Simulation summary

Formula & Symmetry & System & Method & Remark & Result \\
\hline
Hf2ZrC2N & C2/m & - & vdW-DF-C09 & - & calculated E_g 0.00 eV \\
Ga3AsP2 & P21 & Si substituting for Ga (site 2 of 3), 1 in 12 & PBE & - & calculated maximum bandgap in the neighbourhood of the Fermi energy 0.780 eV; calculated energy of the lowest unoccupied state relative to the highest occupied state 0.000 eV \\
α-cristobalite germanium oxide & - & Ga-on-Ge substitution, dopant: Ga, 25% & PBEsol & - & total magnetization of the cell 1 Bohr magnetons; maximum spin magnetic moment on a single atom 0.187 Bohr magnetons \\
In2NP & - & slab cut parallel to the (100) plane, ≈8-Å-thick layer with the outermost P substituted by Sb, indices in the ordered crystal's lattice basis & PBE+D3(BJ) & - & ionization potential (IP) 5.02 eV \\
Zr8C3N5 & P1 & - & PBEsol & - & cell length a 3.251 Å; b-axis lattice constant 5.634 Å; lattice parameter c 11.26 Å \\
WMoS4 & R3m & neutral missing W atom, 24-atom cell, chemical potentials of the pure elements & LDA & doubtful: it includes the strain energy of another functional's geometry & ΔE_f 6.64 eV \\
VO2 (vanadium(IV) oxide) & - & slab cut parallel to the (100) plane, approximately 9 Å thick, with S on the outermost O sites & PBE & - & WF 5.88 eV \\
MoRu & P-6m2 & (11-20) surface, 5.5 Å film & PBE & - & surface energy 2.67 J/m² \\
Nb4CN3 & Pm-3m & - & MACE-MPA-0 (machine-learned potential) & doubtful: the cell and its end members may not have kept one structure & ΔH_mix relative to NbC (Fm-3m) and NbN (Fm-3m) 28.59 meV atom⁻¹ \\
Hg9Zn9P2S16 & Cm & distant pair & r2SCAN & - & minimum distance between the two phosphorus atoms 7.046 Å \\
Al2B3As5 & R3m & - & PBEsol & - & cell length a 3.610 Å; lattice parameter c 45.63 Å; mass density 4.460 g cm⁻³; average nearest-neighbour interatomic distance 2.148 Å; shortest nearest-neighbor distance 2.071 Å \\
TiMoC(11-20) slab & P3m1 & 7.5 Å thick layer & PBEsol & - & WF 3.59 eV \\